w-aluminum nitride, complex formed by a hafnium substitutional on aluminum and a boron substitutional on aluminum, charge 0, spin 1/2, about C1 symmetry, nucleus: Al with 4 N at 1.87 to 1.89 Å, 3.06 Å from the atom with the most spin by HSE06 hybrid DFT -> quadrupole coupling eQVzz/h of ²⁷Al 3.67 MHz, field-gradient asymmetry η 0.79, net spin on the atom (in its Voronoi cell) 0.013 electrons, net s spin on the atom (in its PAW sphere) 0.004 electrons, net d spin on the atom (in its PAW sphere) 0.004 electrons